Calculated properties

Crystal; System; Functional; Remark; Relative energy of the parent bulk polymorph, referenced to bulk monoclinic P21/c [meV per cation]
free-standing HfO₂(111) (cubic P4̄3m parent phase, thickness of 3 cation layers); bare, held to its symmetry; r2SCAN+rVV10; not checked against measurements; 152.1
a free-standing (111) film of 5 cation layers cut from polar orthorhombic (Pca21) Hf0.5Zr0.5O2; polar axis c, Hf and Zr in alternate planes, with 1 HCl taken up on each face per 45 Å² cell; r2SCAN+rVV10; not checked against measurements; 38.7
a free-standing (101) film of 8 cation layers cut from polar orthorhombic (Pca21) ZrO2; polar axis c, with 2 × (OH⁻ added on the positive face and H⁺ added on the negative face) per 37 Å² cell; PBEsol on r2SCAN+rVV10 geometries; not checked against measurements; 52.3